DFT (r2SCAN) run on In2Rh3Y (No. 164) finished: net spin moment = 0.00 μ_B/atom
r²SCAN+rVV10 run on Sc2BiO5 (No. 9) finished: net spin moment = 0.00 μ_B/atom
r²SCAN+rVV10 run on VP (I41md) finished: enthalpy of formation = -0.91 eV/atom [experimental value: VP (P63/mmc): formation enthalpy -255.2 kJ/mol, or -1.322 eV/atom (298 K)]
DFT (r2SCAN) run on CaGeO4 (No. 51) finished: crystal density = 4.59 g/cc, signed distance to the hull of all other phases (positive above) = 234 meV/atom, cohesive energy = 4.77 eV/atom